PBEsol gives the (100) facet of CoFeSi2 (P21, monoclinic) (slab thickness = 4.4 Å) a surface energy per unit area of 2.5 J m-2. PET-OMat-S (machine-learned potential) gives the (11-20) surface of AlTaCSi (R3m) (7.6 Å film) a surface energy per unit area of 1.7 J m-2. PET-MAD-S 1.6 (machine-learned potential) predicts that the (11-20) surface of Ga2Al3As5 (R3m) (6.1 Å film) has a surface energy per unit area of 0.8 J m-2. PBE gives the (110) surface of CsCl-type CsH (Pm-3m) (13.6 Å film) a surface energy per unit area of 0.2 J m-2. AM05 predicts that the (110) facet of lithium alanate (LiAlH4) (P-43m, cubic) (slab thickness = 14.2 Å) (remark: doubtful: it includes the strain energy of another functional's geometry) has a surface energy per unit area of 0.2 J m-2. PBEsol predicts that the (11-20) facet of BrPSbTl (R3m, rhombohedral) (slab thickness = 4.0 Å) has a surface energy per unit area of 0.3 J m-2. PET-OMAD-S (machine-learned potential) gives the (100) facet of ordered PbS0.4Se0.4Te0.2 (I4mm, tetragonal) (slab thickness = 4.3 Å) a surface energy per unit area of 0.2 J m-2. PET-OMat-S (machine-learned potential) predicts that the (100) surface of Mn2SiGe (P21) (4.6 Å film) has a surface energy per unit area of 1.4 J m-2.